Computed values

compound & symmetry & method & calculated lowest direct band-to-band transition energy minus band gap in DD-RSH-CAM [eV] \\
\hline
Mg$_2$ZnSe$_2$S & No. 36 & DD-RSH-CAM with spin-orbit coupling & 0.00 \\
CdGaSbS & No. 160 & DD-RSH-CAM with spin-orbit coupling & 0.00 \\
La2MgTiO6 & P21/c & DD-RSH-CAM with spin-orbit coupling & 0.00 \\
Mg$_2$Ti$_3$O$_8$ & No. 159 & DD-RSH-CAM & 0.14 \\
Ga$_4$GeSb$_2$Te & No. 121 & DD-RSH-CAM with spin-orbit coupling & 0.08 \\
RbNaTa$_2$O$_6$ & No. 123 & DD-RSH-CAM with spin-orbit coupling & 0.31 \\
Sr$_2$La$_2$O$_5$ & No. 63 & DD-RSH-CAM with spin-orbit coupling & 0.09 \\
BeSnP2 & I-42d & DD-RSH-CAM with spin-orbit coupling & 0.06 \\
Li$_2$ZnSnS$_4$ & No. 31 & DD-RSH-CAM with spin-orbit coupling & 0.00 \\
pyrochlore Lu2Ge2O7 & Fd-3m & DD-RSH-CAM with spin-orbit coupling & 0.08 \\
KLaSi(CN2)4 & P21212 & DD-RSH-CAM with spin-orbit coupling & 0.00 \\
AgMg$_2$InTe$_4$ & No. 121 & DD-RSH-CAM with spin-orbit coupling & 0.00 \\
Si$_2$Se & No. 40 & DD-RSH-CAM with spin-orbit coupling & 0.00 \\
CuAu-I GaAlAs$_2$ & - & DD-RSH-CAM with spin-orbit coupling & 0.09 \\
ZnTiNb$_2$O$_8$ & No. 3 & DD-RSH-CAM with spin-orbit coupling & 0.03 \\
geikielite (MgTiO3) & R-3 & DD-RSH-CAM & 0.01 \\
BaHgO$_2$ & No. 166 & DD-RSH-CAM with spin-orbit coupling & 0.00 \\
Hg$_3$BeS$_4$ & No. 121 & DD-RSH-CAM with spin-orbit coupling & 0.00 \\
AgBiO$_2$ & No. 11 & DD-RSH-CAM with spin-orbit coupling & 0.51 \\
SrAg2GeS4 & I-42m & DD-RSH-CAM with spin-orbit coupling & 0.65 \\
BaSbSe$_2$F & No. 2 & DD-RSH-CAM with spin-orbit coupling & 0.24 \\
chalcopyrite BeSiAs$_2$ & No. 122 & DD-RSH-CAM with spin-orbit coupling & 0.02 \\
Cs$_2$Mg$_3$Te$_4$ & No. 72 & DD-RSH-CAM with spin-orbit coupling & 0.12 \\
Lu(SeO$_3$)Cl & No. 62 & DD-RSH-CAM with spin-orbit coupling & 0.08 \\
Al$_3$AsSe$_3$ & No. 8 & DD-RSH-CAM with spin-orbit coupling & 0.00 \\
BaHf(BO$_3$)$_2$ & No. 167 & DD-RSH-CAM with spin-orbit coupling & 0.00 \\